Computed values

We ran HSE06+D3 on an atomically thin sheet of monoclinic I6Mn2Pb (space group C2/m) (2 layers) and found that its net spin moment is 1.11 μ_B/atom.